* Pd4Ni5 [I4/mmm]: SOGGA DOS near E$_F$ (about ±0.2 eV) 1.606 states/eV per atom, degree of spin polarisation around E$_F$ -76.87 %, largest on-site spin moment 0.771 μB
* hexagonal CoCu$_3$(11$\bar{2}$0) [P$\bar{6}$m2], 7.5 Å thick film: AM05 DOS near E$_F$ (about ±0.2 eV) 0.715 states/eV per atom, largest on-site spin moment 1.788 μB
* cubic AgAuScY [F$\bar{4}$3m]: mBEEF DOS near E$_F$ (about ±0.2 eV) 0.622 states/eV per atom, Fermi velocity averaged over the Fermi surface 4.910 10⁵ m/s
* hexagonal Al$_3$AuPt$_2$Zr$_3$ [P$\bar{6}$2m]: LDA DOS near E$_F$ (about ±0.2 eV) 0.528 states/eV per atom